Calculated properties

| formula | symmetry | system | functional | remark | result |
|---|---|---|---|---|---|
| clean Si(100)-p(2×2) with buckled dimers | - | C atom (in C5H7O; bonded to O and 2 C) of reacted acetylacetone (enol) (split into C5H7O (on Si) and OH (on Si)), surface coverage 0.85 nm⁻² | r2SCAN ΔSCF on r2SCAN+rVV10 geometries | other products may be lower; less sure, as electrons probably drifted into a level that the hole pulls down | carbon 1s ionisation energy referred to the adsorbate-free surface's vacuum level after calibration against a single measured line 291.31 eV |
| 4H-SiC | #186 | point defect Be_C, polytype 4H, site C(k), defect charge +4, Be off-site after relaxation, similar to interstitial + adjacent vacancy, free-carrier scattering excluded, 1E20 defects/cm3, temperature 300 K, relaxation-time approx. | r2SCAN + T-matrix and Boltzmann transport | this method missed its lab check on dopants that give free carriers; the defect's scattering is probably a little low | 50% accumulation frequency of the lattice thermal conductivity 2.6 THz; phonon mean free path Λ corresponding to a normalized cumulative thermal conductivity of 50% 1900 nm |
| gas-phase dissociation NEt2 → CH3CH2NCH2 + CH3 | - | parent molecule: diethylaminyl radical | r2SCAN-D4//ωB97X-D3(BJ) | not checked against measurements | bond dissociation energy (BDE) at 0 K 1.06 eV |
| wurtzite Al0.75Sc0.25N with Ga on 16.7% of the cation sites | - | (0001) film at +3% biaxial strain, one quasi-random Al28Sc12Ga8N48 cell, single domain | r2SCAN+rVV10 | not checked against measurements | e33 2.89 C m⁻²; e31 -0.55 C m⁻²; e15 -0.10 C m⁻²; thin-film piezoelectric stress constant e31,f (clamped) -2.33 C m⁻² |
| the reaction RuF* → Ru* + F* on Ru/Si-terminated CsCl-type RuSi(110) | - | - | harmonic transition-state theory on r2SCAN+rVV10//rev-vdW-DF2 | the same calculation in rev-vdW-DF2 missed its lab check on barriers | log10(k1/s⁻¹), forward step, T = 200 °C 3.7; log10(k1/s⁻¹), forward step, T = 300 °C 5.2; log10(k1/s⁻¹), forward step, T = 400 °C 6.3; log10 of the reverse rate constant in s⁻¹ at 300 °C, per site at unit coverages 5.7 |
| elementary step CH2NH* + * → CH2N* + H* on C54-TiSi2(111) with Si termination | - | - | harmonic transition-state theory on r2SCAN+rVV10//rev-vdW-DF2 | the same calculation in rev-vdW-DF2 missed its lab check on barriers | log10(k1/s⁻¹), forward step, T = 200 °C 0.4; log10(k1/s⁻¹), forward step, T = 300 °C 2.6; log10(k1/s⁻¹), forward step, T = 400 °C 4.2; log10 of the reverse rate constant in s⁻¹ at 300 °C, per site at unit coverages 5.0; log10 of the probability of reaction per surface impingement from the gas at 300 °C 0.0 |
| wurtzite CdS | - | point defect Mg_i | DD-RSH-CAM | - | nearest-neighbour Mg–S distance, charge state +2 2.58 Å |
| gas-phase reaction ZrH4 + H2S → ZrH3(SH) + H2 | - | - | PBE0-D3(BJ) | not checked against measurements | reaction enthalpy ΔHr at T = 298 K -144.5 kJ mol⁻¹; ΔS(298 K, 1 bar) for the reaction -1 J/(mol K) |
| the reaction MoO2F2* + BH2* → MoO2F* + BH2F* on Mo(110) | - | - | rev-vdW-DF2 | this method puts whole depositions too far uphill | ΔrE for separately adsorbed species 0.01 eV |
| zinc-blende Ge0.5Si0.5 | #216 | point defect Zr_Ge, ordered host, charge-neutral defect with zirconium relaxed off-center, defect density 1E20/cm³, 300 K, single-mode RTA | r2SCAN + T-matrix and Boltzmann transport | this method missed its lab check; the real, disordered material conducts heat much less well | 50% accumulation frequency of the lattice thermal conductivity 1.4 THz; phonon mean free path Λ corresponding to a normalized cumulative thermal conductivity of 50% 820 nm |
| CH2C(C)C adsorbed on the Ru(10-15) surface | - | - | rev-vdW-DF2 | - | net adsorbate charge (Bader partitioning of the electron density) -1.13 e; change in work function due to adsorption of one adsorbate per 1.35 nm² -0.10 eV; highest harmonic vibrational frequency of the adsorbate 3049 cm^-1 |
| gaseous FeH2 | - | name: iron dihydride | ωB97X-D3(BJ) | - | charge on the Fe atom from Hirshfeld population analysis (HPA) 0.40 e; Hirshfeld atomic charge of each H -0.20 e; Hirshfeld atomic spin population of iron 3.97; Hirshfeld spin population per H atom 0.01 |